Calculated properties

| formula | system | method | result |
|---|---|---|---|
| ZrPtSe₃Te | free-standing 2D crystal, biaxial in-plane strain ε = +2% | DFT (PBEsol) | mean NN distance 2.575 Å; vertical distance between the top and bottom atoms 3.435 Å; shortest center-to-vertex distance in the Pt coordination polyhedron 2.527 Å; longest center-to-vertex distance in the Pt coordination polyhedron 2.674 Å |
| Sb₂SeTe₂ | free-standing 2D crystal | DFT-LDA | average in-plane Young's modulus of the sheet 63.54 N/m |